Simulation summary

* AlCaSiH (space group P3m1): r²SCAN maximum longitudinal thickness-mode coupling k_t² 7.6 %, maximum d33 over all orientations 16.2 pC/N, highest longitudinal piezoelectric stress constant 1.03 C/m², maximum effective transverse piezoelectric coefficient e31,f 0.61 C/m², maximum piezoelectric voltage constant g33 over all directions 79.9 mV m/N, maximum energy harvesting figure of merit e31,f²/ε 2.0 GPa